Computed values

A surface Hf atom (bonded to 7 O, and to O of the adsorbate; 2.3 Å below the adsorbate-free surface's top heavy atom) beside adsorbed atomic O on HfO2(-111) (monoclinic, hydroxylated, 2.3 terminal OH + 2.3 bridging OH + 2.3 H2O per nm²) (surface coverage 0.76 nm⁻²) was studied in PBEsol ΔSCF on r²SCAN+rVV10 geometries (remark: its lab check passed, but had no case like this; less sure for a transition metal in a compound), where its core-level Hf 4f7/2 binding-energy shift (relative to the substrate's own line) equals 0.26 eV.